Relaxed structures from a DFT study of Hf on Al's site next to Sc on Al's site in AlN (P63mc)

They can include metastable forms and reference structures, such as a clean host or a free molecule. Learned potentials proposed many of the starting structures, and made any amorphous part.

A periodic cell (Al148HfN150Sc, charge +1), relaxed in r2SCAN:
300
Lattice="15.5355 0 0 -7.7677 13.4541 0 0 0 14.9367" pbc="T T T"
Al 0.004 1.797 -0.001
Al 3.102 1.799 0
Al -1.545 4.496 0.002
Al 1.554 4.48 0
Al 4.656 4.483 -0.001
Al 7.756 4.5 0.003
Al 6.221 7.16 0.003
Al 9.32 7.176 -0.001
Al -6.201 12.56 0.002
N 0.002 1.796 1.9
N 3.1 1.798 1.9
N 6.19 1.82 1.898
N 9.316 1.796 1.904
N 12.448 1.821 1.899
N -1.551 4.484 1.902
N 1.552 4.478 1.9
N 4.656 4.483 1.899
N 7.763 4.488 1.905
N 10.874 4.487 1.901
N -0.012 7.141 1.9
N 3.116 7.143 1.898
N -3.108 7.175 1.902
N 6.214 7.171 1.905
N 9.32 7.176 1.901
N 1.551 9.712 1.857
N -4.662 9.868 1.902
N -1.55 9.87 1.902
N 4.659 9.862 1.903
N 7.768 9.866 1.901
N -6.214 12.561 1.902
N -3.144 12.566 1.9
N -0.136 12.634 1.857
N 3.217 12.622 1.938
N 6.246 12.562 1.899
Hf 1.533 11.649 2.44
Al 1.552 0.899 2.492
Al 4.645 0.906 2.491
Al 13.991 0.903 2.492
Al 7.73 0.96 2.497
Al 10.903 0.966 2.511
Al 0 3.587 2.492
Al 3.104 3.587 2.491
Al 6.204 3.604 2.494
Al 9.318 3.603 2.495
Al 12.434 3.606 2.496
Al -1.565 6.265 2.496
Al 1.553 6.262 2.491
Al 4.669 6.264 2.494
Al 7.77 6.281 2.494
Al 10.871 6.281 2.49
Al -0.039 8.904 2.498
Al 3.142 8.907 2.497
Al -3.117 8.965 2.49
Al 6.225 8.961 2.495
Al 9.321 8.967 2.49
Al -4.679 11.659 2.496
Al -1.631 11.661 2.498
Al 4.734 11.652 2.511
Al 7.785 11.658 2.496
N 1.552 0.897 4.391
N 4.659 0.898 4.392
N 7.766 0.897 4.395
N 10.875 0.906 4.405
N 13.979 0.896 4.395
N -0.001 3.588 4.391
N 3.106 3.588 4.391
N 6.213 3.59 4.393
N 9.319 3.588 4.394
N 12.427 3.591 4.395
N -1.557 6.279 4.394
N 1.553 6.279 4.391
N 4.661 6.278 4.393
N 7.768 6.28 4.392
N 10.873 6.28 4.39
N -3.106 8.971 4.39
N 0 8.968 4.394
N 3.105 8.969 4.395
N 6.213 8.969 4.394
N 9.321 8.969 4.389
N -4.663 11.659 4.394
N -1.556 11.662 4.393
N 4.668 11.658 4.405
N 7.769 11.659 4.395
N 1.548 11.658 4.48
Al 0.001 1.796 4.981
Al 3.103 1.796 4.982
Al 6.205 1.802 4.988
Al 9.32 1.802 4.997
Al 12.435 1.804 4.995
Al -1.553 4.485 4.985
Al 1.553 4.482 4.982
Al 4.658 4.484 4.985
Al 7.765 4.488 4.983
Al 10.874 4.489 4.983
Al -3.111 7.175 4.983
Al -0.003 7.165 4.988
Al 3.108 7.165 4.988
Al 6.215 7.173 4.983
Al 9.321 7.176 4.982
Al 1.552 9.827 5.031
Al -4.663 9.865 4.983
Al -1.56 9.864 4.99
Al 4.666 9.862 4.997
Al 7.77 9.865 4.983
Al -6.214 12.559 4.985
Al -3.119 12.561 4.988
Al -0.035 12.577 5.031
Al 3.139 12.577 5.02
Al 6.225 12.56 4.995
N 0 1.795 6.878
N 3.106 1.795 6.879
N 6.213 1.794 6.883
N 9.321 1.792 6.894
N 12.426 1.794 6.892
N -1.553 4.485 6.881
N 1.553 4.485 6.879
N 4.659 4.485 6.881
N 7.766 4.485 6.88
N 10.873 4.487 6.88
N -3.108 7.177 6.88
N -0.001 7.177 6.884
N 3.106 7.176 6.883
N 6.213 7.175 6.88
N 9.321 7.176 6.879
N -4.661 9.866 6.88
N -1.553 9.868 6.886
N 1.552 9.863 6.91
N 4.658 9.868 6.894
N 7.768 9.866 6.88
N -6.214 12.559 6.881
N -3.107 12.557 6.884
N -0.005 12.559 6.91
N 3.111 12.56 6.905
N 6.212 12.556 6.892
Al 1.553 0.898 7.47
Al 4.657 0.899 7.473
Al 7.762 0.905 7.487
Al 10.876 0.901 7.495
Al 13.986 0.9 7.472
Al 0 3.588 7.47
Al 3.105 3.588 7.471
Al 6.212 3.591 7.471
Al 9.32 3.594 7.471
Al 12.427 3.594 7.471
Al -1.557 6.278 7.471
Al 1.553 6.276 7.473
Al 4.661 6.277 7.471
Al 7.768 6.28 7.469
Al 10.873 6.28 7.471
Al -3.111 8.968 7.472
Al -0.008 8.964 7.487
Al 3.11 8.962 7.487
Al 6.218 8.967 7.471
Al 9.321 8.968 7.471
Al -4.664 11.659 7.471
Al -1.563 11.658 7.487
Al 1.556 11.663 7.495
Al 4.663 11.661 7.495
Al 7.771 11.658 7.471
N 1.553 0.898 9.368
N 4.658 0.898 9.369
N 7.762 0.899 9.38
N 10.874 0.892 9.4
N 13.986 0.9 9.366
N 0 3.588 9.368
N 3.106 3.588 9.369
N 6.213 3.589 9.368
N 9.32 3.593 9.366
N 12.427 3.593 9.366
N -1.556 6.28 9.367
N 1.552 6.277 9.369
N 4.66 6.278 9.368
N 7.768 6.28 9.366
N 10.873 6.28 9.369
N -3.11 8.969 9.369
N -0.004 8.968 9.381
N 3.105 8.965 9.38
N 6.218 8.967 9.366
N 9.321 8.969 9.369
N -4.662 11.659 9.367
N -1.557 11.659 9.381
N 1.557 11.663 9.402
N 4.655 11.663 9.4
N 7.771 11.658 9.366
Al 0.003 1.797 9.959
Al 3.104 1.796 9.959
Al 6.206 1.799 9.96
Al 9.313 1.806 9.955
Al 12.439 1.803 9.952
Al -1.553 4.487 9.955
Al 1.553 4.483 9.958
Al 4.658 4.484 9.957
Al 7.765 4.488 9.956
Al 10.874 4.488 9.958
Al -3.11 7.175 9.958
Al -0.002 7.168 9.958
Al 3.106 7.167 9.96
Al 6.215 7.173 9.956
Al 9.32 7.176 9.958
Al -4.663 9.866 9.958
Al -1.561 9.863 9.962
Al 1.551 9.859 9.967
Al 4.666 9.855 9.955
Al 7.77 9.865 9.958
Al -6.213 12.559 9.955
Al -3.115 12.56 9.958
Al -0.009 12.561 9.967
Al 3.106 12.558 10.006
Al 6.227 12.563 9.952
N 9.305 1.812 11.845
N 12.446 1.81 11.843
N 4.668 9.845 11.845
N 6.236 12.566 11.843
N 0.003 1.797 11.859
N 3.105 1.796 11.858
N 6.205 1.799 11.858
N -1.549 4.488 11.852
N 1.553 4.483 11.857
N 4.657 4.484 11.856
N 7.762 4.489 11.854
N 10.874 4.487 11.858
N -3.109 7.175 11.858
N -0.002 7.165 11.854
N 3.106 7.167 11.858
N 6.214 7.17 11.854
N 9.32 7.176 11.857
N -4.663 9.867 11.858
N -1.561 9.863 11.859
N 1.549 9.853 11.871
N 7.769 9.866 11.858
N -6.21 12.561 11.852
N -3.118 12.562 11.854
N -0.015 12.561 11.871
N 3.105 12.557 11.963
Al 1.554 0.898 12.446
Al 4.654 0.9 12.446
Al 7.76 0.913 12.436
Al 13.987 0.901 12.442
Al 10.876 0.966 12.416
Al 0 3.589 12.446
Al 3.105 3.588 12.445
Al 6.21 3.594 12.444
Al 9.314 3.605 12.447
Al 12.434 3.603 12.444
Al -1.557 6.276 12.444
Al 1.552 6.273 12.446
Al 4.663 6.274 12.444
Al 7.767 6.279 12.446
Al 10.873 6.282 12.447
Al -3.115 8.966 12.448
Al -0.018 8.95 12.437
Al 3.116 8.956 12.436
Al 6.225 8.956 12.447
Al 9.322 8.968 12.447
Al 4.72 11.628 12.416
Al -4.666 11.66 12.444
Al -1.58 11.656 12.437
Al 7.782 11.659 12.444
Al 1.508 11.635 12.453
N 1.554 0.898 14.347
N 4.655 0.9 14.348
N 7.763 0.916 14.338
N 13.979 0.897 14.349
N 10.878 1.092 14.291
N 0 3.589 14.347
N 3.106 3.588 14.346
N 6.21 3.595 14.345
N 9.304 3.627 14.347
N 12.443 3.628 14.342
N -1.56 6.277 14.343
N 1.552 6.274 14.348
N 4.664 6.273 14.345
N 7.769 6.28 14.346
N 10.873 6.286 14.347
N -0.035 8.929 14.335
N 6.239 8.937 14.347
N -3.115 8.966 14.349
N 3.121 8.957 14.338
N 9.325 8.966 14.347
N 4.83 11.567 14.291
N -4.666 11.657 14.343
N -1.607 11.652 14.335
N 7.809 11.654 14.342
N 1.41 11.579 14.383
Sc 3.156 12.586 14.775
Al 6.199 1.81 14.932
Al 9.303 1.849 14.93
Al 12.454 1.854 14.933
Al 10.875 4.498 14.933
Al -0.012 7.148 14.934
Al -3.11 7.174 14.935
Al 3.112 7.156 14.932
Al 1.525 9.776 14.883
Al 4.698 9.824 14.93
Al -4.665 9.866 14.935
Al -1.568 9.859 14.927
Al 7.778 9.861 14.933
Al -3.137 12.562 14.934
Al -0.093 12.58 14.883
Al 6.278 12.551 14.933

A periodic cell (Al148HfN150Sc, net moment 1 μB), relaxed in r2SCAN:
300
Lattice="15.5355 0 0 -7.7677 13.4541 0 0 0 14.9367" pbc="T T T"
Al 3.108 1.797 0.001
Al 6.208 1.797 0.001
Al 9.307 1.809 0.003
Al 1.552 4.482 0.004
Al 4.658 4.478 0.001
Al 7.773 4.466 0.004
Al 10.867 4.494 0.002
Al 3.075 7.137 0.002
Al -3.109 7.175 0
Al -0.01 7.173 -0.001
Al 9.33 7.168 0.002
Al -4.653 9.866 0
Al -1.57 9.869 0.002
Al 7.801 9.872 0.009
Al -3.092 12.564 0.005
Al -0.026 12.565 0.004
N 0.003 1.802 1.905
N 3.107 1.795 1.902
N 6.212 1.796 1.902
N 9.319 1.793 1.904
N 12.426 1.799 1.905
N -1.554 4.486 1.902
N 1.555 4.485 1.905
N 4.661 4.486 1.902
N 7.766 4.48 1.904
N 10.871 4.485 1.904
N -3.107 7.176 1.902
N -0.001 7.176 1.902
N 3.102 7.171 1.904
N 6.217 7.175 1.9
N 9.323 7.169 1.906
N -4.655 9.868 1.905
N -1.556 9.869 1.903
N 1.549 9.865 1.904
N 7.783 9.856 1.928
N -6.209 12.555 1.902
N -3.103 12.561 1.905
N -0.002 12.559 1.905
N 3.11 12.553 1.899
N 4.649 9.844 2.037
N 6.225 12.573 2.071
Al 1.551 0.897 2.491
Al 4.66 0.899 2.492
Al 7.765 0.899 2.492
Al 10.877 0.9 2.494
Al 13.985 0.923 2.527
Al 0 3.591 2.493
Al 3.106 3.587 2.492
Al 6.213 3.587 2.493
Al 9.322 3.587 2.494
Al 12.426 3.592 2.491
Al -1.556 6.278 2.49
Al 1.546 6.273 2.496
Al 4.66 6.278 2.495
Al 7.774 6.272 2.496
Al 10.877 6.276 2.493
Al 3.07 8.946 2.539
Al -3.106 8.969 2.492
Al -0.009 8.968 2.494
Al 6.249 8.954 2.548
Al 9.336 8.962 2.5
Al -4.655 11.661 2.493
Al -1.554 11.661 2.495
Al 1.551 11.661 2.497
Al 7.784 11.652 2.536
Al 4.665 11.678 2.558
N 1.553 0.897 4.394
N 4.661 0.898 4.391
N 7.766 0.898 4.39
N 10.875 0.896 4.396
N 13.983 0.919 4.424
N 0.001 3.592 4.393
N 3.107 3.589 4.391
N 6.213 3.588 4.391
N 9.321 3.588 4.392
N 12.426 3.592 4.392
N -1.554 6.279 4.39
N 1.552 6.278 4.394
N 4.66 6.28 4.395
N 7.768 6.276 4.394
N 10.877 6.278 4.391
N -3.105 8.968 4.391
N -0.003 8.969 4.393
N 3.093 8.96 4.424
N 6.224 8.962 4.43
N 9.329 8.964 4.401
N -4.656 11.66 4.393
N -1.553 11.659 4.392
N 1.552 11.659 4.397
N 4.647 11.66 4.443
N 7.785 11.651 4.43
Al 0.005 1.802 4.991
Al 3.108 1.795 4.979
Al 6.213 1.794 4.98
Al 9.319 1.795 4.978
Al 12.425 1.802 4.991
Al -1.554 4.486 4.98
Al 1.553 4.484 4.982
Al 4.66 4.482 4.98
Al 7.768 4.481 4.981
Al 10.875 4.486 4.981
Al -3.106 7.175 4.981
Al -0.003 7.175 4.982
Al 3.103 7.166 4.997
Al 6.216 7.165 4.998
Al 9.325 7.171 4.982
Al -4.655 9.866 4.981
Al -1.556 9.866 4.981
Al 1.544 9.867 4.995
Al 4.656 9.861 4.996
Al 7.782 9.861 5.006
Al -6.204 12.56 4.992
Al -3.105 12.559 4.98
Al -0.003 12.559 4.979
Al 3.099 12.561 5.003
Al 6.219 12.564 4.977
N 0.004 1.798 6.887
N 3.11 1.796 6.876
N 6.213 1.795 6.878
N 9.317 1.796 6.875
N 12.425 1.799 6.886
N -1.554 4.486 6.879
N 1.554 4.485 6.88
N 4.66 4.482 6.878
N 7.767 4.482 6.878
N 10.874 4.485 6.879
N -3.107 7.175 6.88
N -0.002 7.175 6.881
N 3.105 7.172 6.891
N 6.214 7.168 6.892
N 9.323 7.171 6.879
N -4.656 9.866 6.878
N -1.554 9.866 6.88
N 1.549 9.865 6.889
N 4.659 9.862 6.897
N 7.772 9.862 6.9
N -6.207 12.561 6.888
N -3.105 12.559 6.877
N -0.004 12.559 6.876
N 3.102 12.559 6.898
N 6.215 12.559 6.886
Al 1.558 0.902 7.468
Al 4.66 0.898 7.468
Al 7.765 0.898 7.466
Al 10.87 0.906 7.466
Al 13.982 0.899 7.468
Al -0.001 3.591 7.47
Al 3.107 3.587 7.469
Al 6.214 3.587 7.468
Al 9.321 3.588 7.467
Al 12.428 3.592 7.47
Al -1.555 6.278 7.471
Al 1.549 6.276 7.472
Al 4.658 6.272 7.471
Al 7.773 6.273 7.469
Al 10.877 6.277 7.47
Al -3.106 8.968 7.47
Al -0.005 8.967 7.472
Al 3.104 8.967 7.476
Al 6.214 8.965 7.474
Al 9.331 8.964 7.468
Al -4.655 11.659 7.468
Al -1.555 11.661 7.467
Al 1.544 11.661 7.468
Al 4.664 11.661 7.475
Al 7.771 11.665 7.467
N 1.558 0.904 9.361
N 4.66 0.898 9.366
N 7.765 0.899 9.365
N 10.869 0.909 9.356
N 13.981 0.9 9.37
N -0.002 3.592 9.366
N 3.106 3.588 9.367
N 6.213 3.587 9.367
N 9.321 3.589 9.364
N 12.428 3.593 9.366
N -1.555 6.279 9.37
N 1.548 6.277 9.369
N 4.657 6.271 9.365
N 7.775 6.273 9.363
N 10.877 6.278 9.368
N -3.106 8.968 9.368
N -0.005 8.967 9.369
N 3.103 8.968 9.379
N 6.214 8.962 9.375
N 9.333 8.963 9.36
N -4.653 11.657 9.362
N -1.555 11.66 9.365
N 1.54 11.659 9.358
N 4.661 11.659 9.388
N 7.773 11.665 9.367
Al 12.423 1.799 9.949
Al 6.217 7.157 9.94
Al 7.782 9.863 9.93
Al -6.2 12.564 9.941
Al 3.086 12.57 9.925
Al 0.004 1.798 9.951
Al 3.108 1.795 9.958
Al 6.212 1.794 9.957
Al 9.316 1.798 9.955
Al -1.555 4.485 9.96
Al 1.552 4.483 9.958
Al 4.659 4.48 9.959
Al 7.769 4.481 9.955
Al 10.874 4.485 9.958
Al -3.107 7.175 9.959
Al -0.004 7.175 9.96
Al 3.104 7.166 9.952
Al 9.325 7.174 9.958
Al -4.657 9.866 9.959
Al -1.557 9.868 9.958
Al 1.543 9.87 9.95
Al 4.661 9.857 9.96
Al -3.106 12.558 9.956
Al -0.007 12.56 9.955
Al 6.224 12.564 9.962
N 0.011 1.802 11.843
N 12.415 1.801 11.842
N 6.219 7.142 11.831
N 3.103 7.161 11.848
N 1.538 9.874 11.847
N 7.79 9.856 11.813
N -6.186 12.571 11.827
N 3.064 12.582 11.805
N 3.11 1.798 11.857
N 6.211 1.796 11.856
N 9.31 1.8 11.852
N -1.555 4.485 11.859
N 1.554 4.484 11.855
N 4.659 4.481 11.858
N 7.767 4.477 11.852
N 10.871 4.487 11.856
N -3.108 7.176 11.858
N -0.002 7.176 11.859
N 9.323 7.173 11.857
N 4.665 9.848 11.885
N -4.658 9.868 11.858
N -1.559 9.869 11.856
N -3.102 12.562 11.852
N -0.012 12.563 11.853
N 6.228 12.562 11.877
Al 4.616 11.693 12.349
Al 1.555 0.899 12.442
Al 4.66 0.898 12.446
Al 7.762 0.9 12.445
Al 10.864 0.908 12.437
Al 13.982 0.933 12.439
Al 0 3.59 12.448
Al 3.105 3.587 12.447
Al 6.213 3.586 12.446
Al 9.32 3.588 12.446
Al 12.424 3.591 12.449
Al -1.557 6.278 12.45
Al 1.547 6.272 12.446
Al 4.66 6.272 12.44
Al 7.777 6.264 12.442
Al 10.876 6.278 12.449
Al 6.263 8.933 12.371
Al -3.108 8.969 12.449
Al -0.011 8.97 12.447
Al 3.07 8.951 12.416
Al 7.819 11.646 12.402
Al -4.65 11.663 12.446
Al -1.558 11.662 12.447
Al 1.538 11.669 12.439
Al 9.33 8.966 12.456
N 4.451 11.738 14.189
N 1.557 0.904 14.347
N 4.661 0.901 14.348
N 7.759 0.903 14.349
N 10.851 0.933 14.342
N 13.978 1.051 14.303
N 0.009 3.613 14.347
N 3.107 3.59 14.349
N 6.212 3.588 14.348
N 9.32 3.59 14.346
N 12.412 3.618 14.348
N 7.793 6.239 14.344
N -1.558 6.28 14.348
N 1.536 6.262 14.346
N 4.657 6.276 14.348
N 10.877 6.279 14.348
N 6.36 8.84 14.254
N 2.982 8.903 14.309
N -3.107 8.966 14.348
N -0.034 8.965 14.347
N 7.965 11.592 14.257
N -4.613 11.66 14.346
N -1.558 11.661 14.347
N 1.502 11.663 14.344
N 9.35 8.949 14.356
Al 0.004 1.826 14.934
Al 12.419 1.828 14.932
Al -1.557 4.488 14.934
Al 6.25 7.103 14.933
Al 1.499 9.868 14.935
Hf 4.74 9.878 14.913
Sc 6.243 12.493 14.915
Al -6.152 12.559 14.93
Al 3.02 12.608 14.929

A periodic cell (Al148HfN150Sc, charge -1, net moment 2 μB), relaxed in r2SCAN:
300
Lattice="15.5355 0 0 -7.7677 13.4541 0 0 0 14.9367" pbc="T T T"
Al 0.006 1.836 0.006
Al 3.103 1.792 0.005
Al 6.207 1.796 0.002
Al 12.415 1.808 0.014
Al -1.558 4.485 -0.001
Al 1.557 4.492 0.004
Al 4.658 4.479 0.002
Al 7.762 4.483 0.001
Al 10.864 4.492 0.004
Al -3.111 7.174 0
Al 3.093 7.151 0.002
Al 9.321 7.164 0.004
Al 7.772 9.849 0.014
Al -4.664 9.864 -0.001
Al -6.175 12.543 0.006
Al -3.1 12.558 0.004
Al -0.029 12.559 0.002
N 4.64 9.626 1.848
N 2.888 12.661 1.848
N 3.113 1.798 1.905
N 6.207 1.799 1.902
N 9.292 1.832 1.897
N 12.425 1.809 1.926
N 0.04 1.86 1.906
N -1.555 4.493 1.906
N 1.561 4.492 1.904
N 4.661 4.478 1.902
N 7.763 4.483 1.901
N 10.868 4.492 1.907
N 3.085 7.128 1.902
N 6.232 7.133 1.897
N -3.109 7.175 1.903
N -0.004 7.174 1.902
N 9.324 7.167 1.907
N -4.655 9.862 1.906
N -1.558 9.865 1.902
N 1.548 9.864 1.897
N 7.778 9.857 1.926
N -6.138 12.56 1.906
N -3.098 12.561 1.904
N -0.053 12.563 1.902
N 6.483 12.713 2.094
Hf 4.703 11.686 2.159
Al 1.555 0.898 2.492
Al 4.659 0.898 2.491
Al 7.759 0.901 2.486
Al 10.838 0.942 2.491
Al 14.036 0.991 2.544
Al 0.012 3.619 2.501
Al 3.106 3.588 2.491
Al 6.212 3.588 2.49
Al 9.313 3.603 2.495
Al 12.424 3.602 2.499
Al -1.557 6.282 2.491
Al 1.542 6.268 2.498
Al 4.659 6.27 2.486
Al 7.776 6.265 2.495
Al 10.876 6.28 2.495
Al 3.072 8.909 2.497
Al 6.235 8.917 2.492
Al -3.106 8.966 2.491
Al -0.006 8.967 2.485
Al 9.331 8.96 2.499
Al -4.628 11.656 2.501
Al -1.57 11.657 2.498
Al 1.482 11.661 2.497
Al 7.875 11.661 2.544
N 1.557 0.9 4.401
N 4.663 0.897 4.393
N 7.766 0.899 4.389
N 10.871 0.909 4.393
N 13.991 0.952 4.441
N 0.006 3.606 4.403
N 3.108 3.591 4.393
N 6.214 3.589 4.391
N 9.319 3.593 4.396
N 12.426 3.603 4.4
N -1.554 6.284 4.393
N 1.551 6.281 4.398
N 4.661 6.277 4.389
N 7.771 6.275 4.396
N 10.877 6.281 4.395
N -3.104 8.968 4.393
N -0.002 8.969 4.388
N 3.101 8.964 4.395
N 6.222 8.962 4.393
N 9.332 8.961 4.4
N 7.819 11.642 4.441
N -4.643 11.658 4.403
N -1.553 11.658 4.398
N 1.544 11.659 4.395
N 4.677 11.67 4.399
Al 6.235 12.57 4.93
Al 0.013 1.813 5.003
Al 3.11 1.796 4.98
Al 6.214 1.795 4.979
Al 9.318 1.797 4.98
Al 12.425 1.808 4.993
Al -1.553 4.491 4.985
Al 1.558 4.491 4.988
Al 4.661 4.485 4.979
Al 7.766 4.485 4.984
Al 10.873 4.49 4.984
Al -3.107 7.177 4.983
Al -0.001 7.178 4.982
Al 3.108 7.175 4.982
Al 6.214 7.172 4.98
Al 9.324 7.172 4.984
Al -4.655 9.865 4.985
Al -1.553 9.865 4.982
Al 1.552 9.867 4.978
Al 4.666 9.88 4.96
Al 7.777 9.858 4.993
Al -6.192 12.56 5.003
Al -3.1 12.559 4.987
Al -0.001 12.56 4.982
Al 3.121 12.556 4.96
N 0.01 1.804 6.899
N 3.112 1.798 6.88
N 6.213 1.796 6.878
N 9.316 1.797 6.878
N 12.424 1.801 6.892
N -1.553 4.49 6.884
N 1.557 4.488 6.885
N 4.661 4.484 6.878
N 7.766 4.484 6.882
N 10.872 4.488 6.882
N -3.107 7.176 6.883
N -0.002 7.177 6.881
N 3.107 7.173 6.88
N 6.214 7.171 6.878
N 9.322 7.173 6.882
N -4.657 9.865 6.884
N -1.554 9.866 6.881
N 1.551 9.866 6.877
N 4.661 9.865 6.871
N 7.771 9.861 6.892
N -6.202 12.562 6.899
N -3.103 12.56 6.885
N -0.003 12.56 6.88
N 3.106 12.56 6.871
N 6.225 12.565 6.864
Al 4.672 11.668 7.446
Al 1.56 0.902 7.476
Al 4.661 0.899 7.471
Al 7.766 0.899 7.467
Al 10.871 0.897 7.461
Al 13.985 0.893 7.464
Al 0.001 3.595 7.475
Al 3.108 3.589 7.471
Al 6.213 3.588 7.469
Al 9.32 3.589 7.469
Al 12.427 3.593 7.471
Al -1.554 6.281 7.473
Al 1.553 6.281 7.469
Al 4.66 6.277 7.467
Al 7.768 6.278 7.469
Al 10.875 6.279 7.473
Al -3.106 8.969 7.473
Al 0 8.97 7.469
Al 3.109 8.972 7.458
Al 6.212 8.968 7.461
Al 9.324 8.967 7.471
Al -4.655 11.659 7.475
Al -1.552 11.66 7.469
Al 1.555 11.662 7.458
Al 7.765 11.666 7.464
N 1.558 0.9 9.368
N 4.659 0.898 9.369
N 7.762 0.899 9.363
N 10.867 0.9 9.357
N 13.981 0.891 9.374
N -0.003 3.594 9.37
N 3.106 3.587 9.369
N 6.212 3.587 9.368
N 9.319 3.59 9.366
N 12.427 3.595 9.365
N -1.556 6.28 9.372
N 1.549 6.279 9.366
N 4.658 6.274 9.363
N 7.768 6.277 9.366
N 10.874 6.279 9.37
N -3.108 8.968 9.372
N -0.004 8.968 9.366
N 3.102 8.966 9.356
N 6.212 8.962 9.357
N 9.326 8.966 9.365
N -4.658 11.656 9.37
N -1.556 11.658 9.366
N 1.547 11.659 9.356
N 4.662 11.662 9.362
N 7.762 11.663 9.374
Al 12.422 1.797 9.943
Al 1.552 9.866 9.949
Al 4.658 9.861 9.94
Al 7.767 9.861 9.943
Al 3.1 12.559 9.94
Al 0.002 1.796 9.951
Al 3.106 1.794 9.964
Al 6.211 1.794 9.959
Al 9.316 1.795 9.951
Al -1.557 4.485 9.963
Al 1.552 4.485 9.958
Al 4.658 4.484 9.959
Al 7.766 4.484 9.957
Al 10.873 4.485 9.96
Al -3.109 7.175 9.963
Al -0.002 7.176 9.959
Al 3.105 7.173 9.95
Al 6.212 7.171 9.951
Al 9.32 7.175 9.96
Al -4.663 9.865 9.963
Al -1.555 9.866 9.959
Al -6.212 12.559 9.951
Al -3.108 12.557 9.958
Al -0.004 12.558 9.95
Al 6.208 12.554 9.986
N 0.009 1.802 11.839
N 9.307 1.8 11.846
N 12.413 1.806 11.83
N 3.103 7.162 11.844
N 6.212 7.161 11.846
N 4.655 9.84 11.83
N 7.77 9.848 11.83
N 1.547 9.863 11.845
N -6.203 12.563 11.839
N -0.014 12.561 11.844
N 3.08 12.567 11.83
N 3.106 1.794 11.861
N 6.208 1.795 11.857
N -1.559 4.484 11.861
N 1.554 4.484 11.853
N 4.657 4.481 11.857
N 7.763 4.483 11.854
N 10.869 4.487 11.856
N -3.11 7.175 11.86
N -0.004 7.174 11.857
N 9.319 7.171 11.856
N -4.664 9.864 11.861
N -1.558 9.865 11.857
N 6.198 12.549 11.922
N -3.108 12.559 11.853
Al 1.548 0.894 12.449
Al 4.657 0.896 12.45
Al 7.762 0.897 12.444
Al 10.867 0.907 12.425
Al 13.975 0.939 12.438
Al 0 3.59 12.45
Al 3.103 3.586 12.45
Al 6.211 3.587 12.447
Al 9.316 3.589 12.445
Al 1.55 6.275 12.445
Al 4.657 6.275 12.444
Al 7.766 6.275 12.445
Al -0.003 8.968 12.448
Al 3.096 8.955 12.437
Al 6.218 8.959 12.425
Al 4.599 11.626 12.442
Al 7.8 11.635 12.438
Al -4.659 11.66 12.45
Al -1.559 11.661 12.445
Al 1.535 11.66 12.437
Al 12.421 3.588 12.457
Al -1.557 6.277 12.452
Al 10.871 6.277 12.451
Al -3.111 8.969 12.452
Al 9.316 8.964 12.457
N 4.658 0.898 14.35
N 7.756 0.9 14.346
N 10.854 0.931 14.315
N 13.98 1.092 14.291
N 0.014 3.624 14.343
N 3.106 3.587 14.35
N 6.211 3.587 14.346
N 9.312 3.597 14.343
N -1.558 6.282 14.35
N 1.544 6.271 14.341
N 4.657 6.268 14.346
N 7.77 6.267 14.343
N 10.873 6.278 14.349
N 3.07 8.912 14.323
N 6.232 8.936 14.315
N -3.108 8.965 14.35
N -0.008 8.966 14.347
N 4.415 11.52 14.296
N 7.935 11.563 14.291
N -4.623 11.655 14.344
N -1.566 11.657 14.341
N 1.484 11.658 14.323
N 1.551 0.896 14.352
N 12.407 3.614 14.356
N 9.332 8.939 14.356
Al 9.308 1.806 14.932
Al -0.002 7.174 14.934
Al 6.217 7.159 14.932
Al 4.649 9.779 14.896
Al -1.557 9.867 14.934
Al 1.555 9.868 14.921
Sc 6.191 12.545 14.895
Al 3.025 12.592 14.895
